Computed values

KLiCdS$_{2}$ (space group No. 119); HSE06; ΔE$_{f}$ -1.12 eV atom⁻¹
Ba$_{8}$Zn$_{3}$Cd (space group No. 12); r2SCAN; average bond length from Zn to its 8 closest atoms 3.516 angstrom; average bond length from Cd to its 8 closest atoms 3.563 angstrom
CaHOF (space group R3m); HSE06; calculated minimum vertical band gap 6.758 eV
IrRhZnGa (space group No. 216); r2SCAN; volume per atom 13.5 Å³/atom
Sr$_{3}$GeO (space group No. 74); HSE06; calculated minimum vertical band gap 0.583 eV; directionally averaged hole effective mass (harmonic mean) 0.123 m0
SrMg$_{2}$Bi$_{2}$ (space group No. 139), -2% biaxial strain in the (001) plane; HSE06; calculated minimum vertical band gap 0.741 eV; total energy per atom referenced to zero strain 6.505 meV atom⁻¹; avg. in-plane stress (+ = tension) -1.746 GPa
greenockite (cadmium monosulfide), -2.25% uniaxial strain along [1-100]; Stillinger-Weber (force field); lowest zone-center optical phonon frequency (negative if imaginary) 96.15 cm^-1
1T-zirconium disulphide; r²SCAN+D3(BJ); mean phonon thermal conductivity κ$_{ph}$ at a temperature of 300 K 13.40 W/mK; 300 K lattice thermal conductivity (LTC) transverse to the c axis 18.18 W/mK; lattice thermal conductivity in the c direction at 300 K 3.852 W/mK; mean phonon thermal conductivity κ$_{ph}$ at 300 K, excluding phonon-isotope scattering 13.63 W/mK; vs experiment: thermal conductivity = 2.22 W/(m K)